| formula | symmetry | functional | wavelength (dip in reflectance) [nm] | reflectance (dip in reflectance) [%] |
|---|---|---|---|---|
| hexagonal Al$_{3}$RuNb$_{2}$ | P6$_{3}$/mmc, no. 194 | r2SCAN meta-GGA | 500 | 50 |
| cubic Ti$_{2}$CuSe$_{4}$ | Fd$\bar{3}$m, no. 227 | r2SCAN meta-GGA | 420 | 24 |
| rhombohedral Al$_{2}$GaAg | R$\bar{3}$m, no. 166 | r2SCAN meta-GGA | 620 | 77 |
| YIr2Al10 | Cmcm | r2SCAN meta-GGA | 700 | 56 |